DFT results

Sr2AlVO6 [Fm-3m, No. 225] | LDA (VWN) (remark: doubtful) | electron effective mass m* 1.17 m0